{"formula": "IrNiCu4Ga4", "sg": "P4mm", "case": "-2.25% uniaxial strain along [001], other dimensions held", "xc": "PBE", "DOS within ~0.2 eV of E_F [states/eV per atom]": 0.431}
{"formula": "Rb", "sg": "Im-3m", "xc": "r2SCAN+D3(BJ)", "DOS within ~0.2 eV of E_F [states/eV per atom]": 0.820, "mean Fermi velocity ⟨v_F⟩ [10⁵ m/s]": 8.157}
{"formula": "In3Lu", "sg": "No. 221", "xc": "PBEsol", "DOS within ~0.2 eV of E_F [states/eV per atom]": 0.417}
{"formula": "Al5Ni3CoRu", "sg": "No. 38", "case": "+3% uniaxial strain along [010]", "xc": "LDA", "DOS within ~0.2 eV of E_F [states/eV per atom]": 0.568, "largest on-site spin moment [Bohr magnetons]": 0.021}
{"formula": "NiCoRu", "sg": "No. 156", "xc": "PBE", "DOS within ~0.2 eV of E_F [states/eV per atom]": 1.415, "mean Fermi velocity ⟨v_F⟩ [10⁵ m/s]": 3.007, "spin polarization around the Fermi energy [%]": -19.60, "largest on-site spin moment [Bohr magnetons]": 1.362}
{"formula": "WNbS2Se2", "sg": "P3m1", "xc": "LDA+SOC", "DOS within ~0.2 eV of E_F [states/eV per atom]": 0.472}
{"formula": "WTaSSe3", "sg": "No. 156", "xc": "PBE+D3(BJ)", "DOS within ~0.2 eV of E_F [states/eV per atom]": 0.439}
{"formula": "CuY2S4", "sg": "No. 139", "case": "on the lattice of Ce2CuS4", "xc": "r2SCAN", "remark": "doubtful", "DOS within ~0.2 eV of E_F [states/eV per atom]": 0.157}